Within ωB97M-V/SMD//B3LYP-D4, INT1 on the aqueous pathway for F⁻ scission of the Si–Si bond of the silicon model cluster SiH(SiH3)2–SiH3 (3 further explicit waters, etchant at 1 mol/L, associative path; at this point: adduct) is found to have a Wiberg bond index (WBI) for the Si-Si bond to the departing group of 0.97, a partial charge on the central Si from IAO population analysis of 0.36 e, a net atomic charge of the leaving Si from IAO population analysis of 0.34 e and a Wiberg bond index (WBI) for the new Si-F bond of 0.27.
N on the B site in hexagonal BN (overall spin moment 0 μB when the defect charge is +2, 1 μB when it is +1) was studied in r2SCAN + one-dimensional multiphonon theory with HSE06 coupling (remark: one charge would lose its carrier to a band; the repulsion is overstated; such values missed their lab check badly, and real capture can be far faster), where its direct multiphonon hole capture cross-section at room temperature, charge state +1 equals 1.2e-23 cm².
Within rev-vdW-DF2//r2SCAN+rVV10, RuO4 adsorbed on bare β-Si3N4(0001) (coverage 0.67 per nm², intact) (remark: not checked against measurements; not fully relaxed; the surface is metastable, as it has a lower form) is found to have a binding energy to the surface (negative if bound) of -5.60 eV.
A Cl atom (bonded to Ta; Cl-Ta 2.36 Å) of intact adsorbed TaCl5 on clean Si-Co-Si trilayer-terminated CoSi2(111) (adsorbate coverage of 0.91 per nm²) was studied in PBEsol ΔSCF on r2SCAN+rVV10 geometries (remark: not checked against measurements; at best metastable, as a reacted form is lower; a charge-transfer final state, so the main line may lie higher), where its ΔEB(Cl 2p3/2) + Φ(adsorbate-free surface), relative to the average over 5 Cl bonded to Ta in gaseous TaCl5 equals -2.92 eV.
Within ωB97X-D3(BJ), the reaction W(CH3)6(g) + SiH3N(CH3)2(g) → W(N(CH3)2)(CH3)5(g) + SiH3CH3(g) (ligand exchange) is found to have an entropy of activation at 298 K and 1 bar (singlet pathway, from separated reactants) of -250.0 J/(mol K) and a ΔZPVE from the separated reactants to the singlet TS of 25.6 kJ/mol.
Ca at the Hf position paired with Ta at the Hf position in monoclinic HfO2 (charge 0, spin 1/2, about C1 symmetry, nucleus: Ta with 7 O at 1.87 to 2.24 Å, part of the defect, 3.85 Å from the atom with the most spin) was studied in r2SCAN on HSE06 geometries (remark: this charge is never the stable one), where its Voronoi spin population of the atom equals -0.001 electrons.
Within r2SCAN, off-center C on the Al site in PtAl2 (No. 225) (remark: not checked against measurements; a lower pair with a displaced host atom isn't counted; only metastable, as the same atoms are lower as a pair) is found to have a relative formation energy of C (most stable site = 0) under extreme Pt-rich conditions, at which a native defect forms at no energy cost of 2.07 eV.
transition state 2 of the aqueous-phase Ge(OH)F2-SiH3 + HF reaction (Ge–Si scission, cluster model of SiGe) (3 further explicit waters, etchant at 1 mol/L, associative path; at this point: Ge-Si breaks and H transfer) was studied in ωB97M-V/SMD//B3LYP-D4, where its WBI of the Ge–Si bond to the leaving group equals 0.41, its partial charge on the central Ge from IAO population analysis equals 1.65 e and its net atomic charge of the leaving Si from IAO population analysis equals 0.56 e.
Within HSE06 ΔSCF on r2SCAN geometries, an O atom (neighbours Zn at 1.88 Å (which has 3 O), Zn at 1.88 Å (3 O), Zn at 1.99 Å (3 O), In at 2.28 Å (5 O); 2.93 Å from the defect) at an O vacancy holding one H (charge +1; as H on metal; the missing O was bonded to 1 Ga and 2 Zn; nearest metals Ga at 1.9 Å, Zn at 1.9 Å, Zn at 2.5 Å, Ga at 3.3 Å and Zn at 3.4 Å) in amorphous In-Ga-Zn oxide (In:Ga:Zn = 1:1:2) (remark: not checked against measurements; a learned potential made the glass; without the cell's charged background, about 0.2 eV higher per unit of positive charge) is found to have an oxygen 1s core-level binding energy minus its mean value in the film without defects of 0.75 eV.
wurtzite AlN with Be on 25% of the cation sites and Sn on 25% of the cation sites (stress-free, one quasi-random Al24Be12Sn12N48 cell, uniform polarization reversal through the layered hexagonal structure) was studied in LDA (remark: the same calculation in r2SCAN+rVV10 missed its lab check; real films switch at far lower fields), where its intrinsic coercive field from the maximum slope of the switching path, forward equals 25.9 MV/cm and its intrinsic coercive field from the maximum slope of the switching path, backward equals 25.0 MV/cm.
Within ωB97M-V/C-PCM//B3LYP-D4, H3PO4-facilitated water attack on cluster-modeled SiGe (GeH(SiH3)(OH)-SiH3) with Ge-Si bond rupture in an aqueous medium (with 3 extra water molecules treated explicitly, 1 mol L⁻¹ etchant, direct pathway involving no adduct) (remark: this method missed its lab check; ωB97M-V's barriers for Ge and SiGe are far above those from measured etch rates) is found to have a ΔG‡(25 °C, largest rise from reactants or any earlier minimum) of 176.0 kJ/mol and a log10(k_Eyring/s⁻¹) per bond at 25 °C with 1 mol/L etchant of -18.0.
a single W adatom on Mo(110) with Ge in a quarter of its top layer was studied in RPBE (remark: not checked against measurements; the added element's arrangement is assumed), where its activation energy for adatom hopping along the easiest direction equals 1.001 eV.
N at the O position paired with an O vacancy in cubic Y2O3 (No. 206) (charge 0, spin 1/2, about C1 symmetry, nucleus: Y with 4 O at 2.19 to 2.38 Å and 1 N at 2.20 Å, 3.71 Å from the atom with the most spin) was studied in DD-PBE0 on HSE06 geometries, where its Voronoi spin population of the atom equals 0.116 electrons.
Within optB88-vdW//rev-vdW-DF2, the reaction Sc(Me-amd)Cp2* → Sc(CH3NC(CH3)NCH2)Cp2* + H* on Al/Sc-terminated Al3Sc(111) precovered with 10.3 Sc per nm² (2.03 nm² cell, Me-amd: N,N'-dimethylacetamidinate) (remark: the same calculation in rev-vdW-DF2 missed its lab check on clean surfaces' barriers; further bonds break past the saddle) is found to have a transition-state energy relative to the gas-phase reactant of -4.07 eV.
A Ga atom (bonded to 5 O; to 4 O without the defect; 3.65 Å from the defect) at an O vacancy with one H 3.7 Å away (charge -1; as H on metal; the missing O was bonded to 1 In, 1 Ga and 2 Zn; the metals nearest to the vacant site are Ga at 1.2 Å, Ga at 1.7 Å, Ga at 2.8 Å, Zn at 3.0 Å and In at 3.3 Å) in amorphous phase of InGaZnO4 (3 K/ps quench) was studied in r2SCAN (remark: not checked against measurements; a learned potential made the glass; it may ionize in a larger cell; metals trap two of the electrons, and in HSE06 such forms are almost never as stable as charge +1; without the cell's charged background, about 0.2 eV higher per unit of positive charge; with the core hole its sign may differ), where its Ga 1s XPS binding energy shift (initial-state approximation) referenced to the mean of all Ga sites in the defect-free film equals 0.12 eV and its initial-state gallium 1s core-electron binding energy minus that of the same atom without the defect equals 0.02 eV.
An In atom (neighbours O at 2.03, 2.03, 2.16, 2.21 and 2.30 Å; nearest metal In at 3.11 Å; 2.54 Å from the defect) at interstitial H (charge +1; as a hydroxyl; nearest metals In at 2.5 Å, In at 2.6 Å, In at 2.7 Å, In at 2.8 Å and Zn at 2.9 Å) in a-InZnO (In:Zn = 5:1) was studied in r2SCAN (remark: such values missed their lab check, which had only other elements; a learned potential made the glass), where its ¹¹⁵In nuclear quadrupole coupling constant (C_Q) equals -326 MHz and its quadrupolar asymmetry parameter ηQ equals 0.49.
Within ωB97M-V/SMD//B3LYP-D4 with no outer waters, aqueous [Mn(C3H4N2)2(H2O)4]²⁺ (octahedral, sextet, ligand bound by 2 ring N, protonated at ring N ×2; ligand, in any protonation state: imidazole) is found to have an intrinsic atomic orbital (IAO) charge of the Mn atom of 1.44 e, a mean intrinsic atomic orbital charge per imidazole ligand of 0.12 e, a mean IAO charge of the aqua ligands of 0.08 e, a maximum hydrogen IAO charge of 0.431 e and a spin population at the Mn center of 4.80.
Within PBEsol, Pt(111) with a quarter monolayer of S (remark: the added element's arrangement is assumed) is found to have a WF of 5.1 eV.
Within LAK on r2SCAN geometries, an O atom (neighbours Ga at 1.86 Å (which has 4 O), Ga at 1.89 Å (3 O), Zn at 1.98 Å (4 O); 3.09 Å from the defect) at an O vacancy holding one H (charge 0; as H on metal; the missing O was bonded to 3 Ga; nearest metals Ga at 1.8 Å, Ga at 2.1 Å, Ga at 2.3 Å, Zn at 2.8 Å and Ga at 3.1 Å) in amorphous indium gallium zinc oxide with an atomic ratio of In:Ga:Zn = 1:4:1 (remark: a learned potential made the glass; this form is never the stable one in HSE06) is found to have a s contribution to the local spin moment in the PAW sphere of 0.010 electrons and a p-orbital spin population in the atom's PAW sphere of 0.051 electrons.
Within PBE0-D3(BJ)/SMD//B3LYP-D4, aqueous-phase oxidation by H2SO5 of the Si-H bond in silicon modeled as a Si(SiH3)2(OH)-H cluster (3 extra waters included explicitly, relative to the preassociated etchant at 1 M, multistep oxidation path) (remark: this method missed its lab check) is found to have a ΔG‡(25 °C, largest rise from reactants or any earlier minimum) of 104.1 kJ/mol and a common logarithm of the transition-state theory (TST) rate per bond per second with 1 molar pre-associated etchant at 25 °C of -5.4.
The reaction GeH3SiH3(g) + H* → GeH3* + SiH4(g) (exchange with a surface group; the two bonds swap partners) at a surface Sn atom next to Ge on Ge(001)-(2×1):H (surface supercell of 2.56 nm²) was studied in transition-state theory on r2SCAN+rVV10 (remark: not checked against measurements), where its log10 of the number of barrier crossings per second per free site from the gas at 1 Torr, 300 °C equals -10.0, its log10 of the number of barrier crossings per second per free site from the gas at 1 Torr, 400 °C equals -8.2, its log10 of the number of barrier crossings per second per free site from the gas at 1 Torr, 500 °C equals -6.8, its log10 of the surface reaction rate constant in s⁻¹, starting from the adsorbed state, at 300 °C equals -1.5, its log10 of the surface reaction rate constant in s⁻¹, starting from the adsorbed state, at 400 °C equals 0.6 and its log10 of the surface reaction rate constant in s⁻¹, starting from the adsorbed state, at 500 °C equals 2.2.
Within ωB97X-D3(BJ), the pre-reactive complex in the gas-phase reaction of TiBr4 with CH3C(O)OH forming Ti(CH3C(O)O)Br3 and HBr (2S+1 = 1) is found to have a S − S(separated reactants) at 298 K and 1 bar of -145.0 J/(mol K) and a Hirshfeld charge of the first reactant fragment of -0.20 e.
Within RPBE//rev-vdW-DF2, the reaction SiH4* → SiH3* + H* on Si-terminated tetragonal MoSi2(112) precovered with 9.7 CO per nm² (1.24 nm² cell) (remark: the layer has a lower arrangement that the search missed; the surface itself rearranges; may include a further rebuilding of the surface; the top lies below the separated reactants or products) is found to have a transition-state energy relative to the gas-phase reactant of 1.69 eV.
Within r2SCAN, Ga at the Si position paired with an O interstitial in 4H-SiC (4H, q = +1, Si site (4 × C at 1.88–1.89 Å) + C site (4 × Si at 1.88–1.90 Å)) (remark: such values missed their lab check) is found to have a defect-induced change in the 1s binding energy of one carbon atom 1.7 Å from the center of the defect (initial-state model, relative to the perfect crystal) of 3.82 eV, a mean initial-state C 1s binding energy shift of 2 atoms at 2.2 Å from the defect centre, relative to the pristine crystal of 0.12 eV, a defect-induced change in the 2p binding energy of one silicon atom 2.6 Å from the center of the defect (initial-state model, relative to the perfect crystal) of 1.00 eV, a defect-induced change in the 1s binding energy of one carbon atom 2.6 Å from the center of the defect (initial-state model, relative to the perfect crystal) of 0.61 eV, a defect-induced change in the 1s binding energy of one carbon atom 2.8 Å from the center of the defect (initial-state model, relative to the perfect crystal) of 0.23 eV and a Si 2p binding energy shift from the defect-free crystal in the initial-state approximation, for one atom 2.9 Å from the defect centre (lower value of 2 site types at this distance) of 0.22 eV.
Within r2SCAN+rVV10//rev-vdW-DF2, the conversion of adsorbed W(CH3)Br4 and adsorbed hydrogen into adsorbed WBr4 and adsorbed CH4 on W(110) (remark: this method puts whole depositions too far uphill) is found to have a ΔEr (each adsorbed species calculated separately) of 0.05 eV.
A surface Ir atom (bonded to 9 Ir, and to C of the adsorbate; 0.1 Å above the adsorbate-free surface's top heavy atom; one of 2 alike) beside the adsorbed product of the step Et* → CH2=CH2* + H* (earlier: Et is adsorbed alone) on bare Ir(111) (coverage 0.98 per nm²) was studied in RPBE ΔSCF on r2SCAN+rVV10 geometries (remark: the product may have lower forms), where its Ir 4f7/2 BE (vs. EF, one-point calibration to experiment) equals 60.45 eV and its Ir 4f7/2 chemical shift referenced to the substrate's own Ir 4f7/2 line equals -0.36 eV.
the gas-phase ligand-exchange reaction WCl5 + Ga(CH3)3 → W(CH3)Cl4 + Ga(CH3)2Cl was studied in r2SCAN-D4//ωB97X-D3(BJ) (remark: not checked against measurements; strong spin-orbit coupling is left out), where its H(products) − H(reactants) at 298 K equals -56.2 kJ/mol.
Within r2SCAN molecular dynamics, a knocked-on phosphorus atom in InP (No. 216) (14.3 eV PKA bonded to 4 In, 144-atom supercell, 0 K, recoil along [0.75 0.4 1], 54° from the direction to a bonded neighbor, impact parameter 1.4 Å relative to the P atom 3.9 Å ahead, single trajectory) is found to have a number of surviving In vacancies of 0.00, a number of surviving P vacancies of 1, a number of displaced atoms remaining (interstitial, off-site or antisite) of 1, a like-atom replacement count of 0.00 and a final displacement of the primary knock-on atom of 5.9 angstrom.
Within HISS + one-dimensional multiphonon theory with HSE06 coupling, Ti at the Zn position in zinc-blende ZnS (No. 216) (overall spin moment 0 μB when the defect charge is +2, 1 μB when it is +1) (remark: other routes probably dominate; such values missed their lab check badly, and real capture can be far faster) is found to have a direct multiphonon hole capture cross-section at room temperature, charge state +1 of 2e-22 cm².
the (10-10) TaN surface (No. 189) (ε-phase structure, 18.0 Å slab, with a stepped cut in a cell of 2.91 × 10.40 Å, on one of the slab's two faces, for the Ta atom 1.53 Å below the outermost atom) was studied in r2SCAN (remark: r2SCAN probably overstates the clean faces' magnetism; may depend on the slab's thickness), where its Bader charge equals 1.38 e and its minimum Ta-N distance equals 2.13 angstrom.
H at an interstitial site in amorphous In-Ga-Sn oxide (In:Ga:Sn = 1:1:1 at. ratio) was studied in HSE06 (remark: a learned potential made the glass; not checked against measurements), where its standard deviation over sites of the lowest single-hop barrier for proton transfer to another O, charge +1 equals 0.31 eV.
the reaction Ir(Me-amd)(CO)* → Ir(Me-amd)* + CO* on Si-terminated IrSi(011) (axes b < a < c) precovered with 15.3 Si per nm² (1.57 nm² cell, Me-amd: N,N'-dimethylacetamidinate) was studied in harmonic transition-state theory on rev-vdW-DF2 (remark: this method missed its lab check on clean surfaces' barriers; the surface itself rearranges; the layer rearranges into a higher form than its reference, and a lower one may exist; the layer is metastable), where its base-10 logarithm of the per-site reverse rate constant in s⁻¹ at 300 °C and unit coverages equals 6.6.